## cubic W3Hg in #223
HISS results
density of electronic states g(E) within roughly 0.2 eV on either side of the Fermi level: 0.184 states/eV per atom

## cubic TiAgCuSn in #216, with the lattice vectors of TiRhCuSn
optB88-vdW results
remark: doubtful
density of electronic states g(E) within roughly 0.2 eV on either side of the Fermi level: 0.857 states/eV per atom
mean Fermi speed: 2.515 10⁵ m/s
maximum site-projected spin moment: 0.000 μB

## tetragonal ordered Au2AgZn0.5Cd0.5 in #139, ε_[110] = +3%, uniaxial
r2SCAN+SOC results
density of electronic states g(E) within roughly 0.2 eV on either side of the Fermi level: 0.285 states/eV per atom

## SrAg2Ge2 in I4/mmm
DFT-HSE06 results
density of electronic states g(E) within roughly 0.2 eV on either side of the Fermi level: 0.270 states/eV per atom